Computed values

* regular Hf–O bond near the HfO₂/Si(001) interface, 1.7 Å into the amorphous HfO2 from interface 1, the upper (001) face of Si against HfO2, total charge 0, reaction: among the atoms of Hf-O + H2O, a step that breaks Si-O, Hf-O and O-H and forms Si-O, Si-O and O-H: RPBE (remark: one path at one site in one model; not checked against measurements) energy of the initial state relative to the neutral site alone and H2O in the gas 0.99 eV, energy of the final state relative to the neutral site alone and H2O in the gas 2.32 eV